- a-HfO₂ slab with 6.7 surface OH per nm², reaction O-H* + Hf(MeCp)2Me2 → O-Hf(MeCp)2Me* + CH4 (Hf(MeCp)2Me2 = dimethylbis(methylcyclopentadienyl)hafnium) at a full inhibitor layer of acetylacetone (enol) (bound by Hacac + OH* → C5H7O2* + H2O; 3.3 per nm²), 1.19 nm² of surface per supercell: ωB97M-V//r2SCAN+rVV10 (remark: not checked against measurements; from a constrained structure, not a true saddle; one patch of a glass that a learned potential made) ETS − E(separated reactants) 2.90 eV, surface reaction barrier starting from the adsorbed state 3.73 eV, shift of the transition-state energy by the inhibitor, inhibited less uninhibited surface, each at its best site 3.34 eV
- bare TiN(100), reaction Mo(CO)6 → Mo(CO)5* + CO* at a full inhibitor layer of ethanethiol (bound by EtSH → C2H5S* + ½ H2; 5.0 per nm²), 1.78 nm² cell: optB88-vdW//r2SCAN+rVV10 (remark: not checked against measurements) ETS − E(separated reactants) 1.68 eV, shift of the transition-state energy by the inhibitor, inhibited less uninhibited surface, each at its best site 2.50 eV, reaction energy from the separated reactants to the adsorbed products 0.42 eV
- bare tungsten(110), reaction [C4H9S]* + Hf(OiPr)4 → OiPr* + [C4H9S]Hf(OiPr)3 (Hf(OiPr)4 = tetraisopropoxohafnium) at a full inhibitor layer of butanethiol (bound by BuSH → C4H9S* + ½ H2; 6.1 per nm²), 1.48 nm² of surface per supercell: rev-vdW-DF2//r2SCAN+rVV10 (remark: not checked against measurements; a surface atom is drawn up, over an unknown barrier; an inhibitor lifts off the surface, over an unknown barrier; from a constrained structure, not a true saddle) ETS − E(separated reactants) 9.32 eV, surface reaction barrier starting from the adsorbed state 9.97 eV